* Zn(C2H5)2 on W(110): rev-vdW-DF2 (remark: some starts fell apart, so it may be short-lived) minimum adsorbate–surface Zn–W distance 2.60 Å, minimum adsorbate–surface C–W distance 2.33 Å, r_max(Zn–C), adsorbate-internal bonds 2.34 Å, r(C–C) within the adsorbate 1.53 Å